Calculated properties

Compound; System; Theory; Remark; Result
SnSSe (Se-Sn-S from the bottom) on SnS2 bilayer as its top layer slides from the AbC AcB into the AbC BaC stacking; site letters run upward, cations lowercase and anions uppercase, layers constrained to equal in-plane lattice constants; LDA; not checked against measurements; max. interlayer shear stress τ_max leaving AbC AcB stacking order 545 MPa
180°-twisted (antiparallel) PtS2 bilayer whose stacking slides from AbC AcB to AbC BaC; stacking listed bottom to top, anions in uppercase; rev-vdW-DF2; not checked against measurements; maximum lateral force per unit area during interlayer sliding 576 MPa
bilayer of BiTeCl (Cl-Bi-Te from the bottom) on BiTeCl (Te-Bi-Cl from the bottom) sliding from AbC AbC to AbC BcA stacking; stacking listed bottom to top, anions in uppercase; r2SCAN+rVV10; not checked against measurements; peak interlayer shear stress (out of AbC BcA stacking) 435 MPa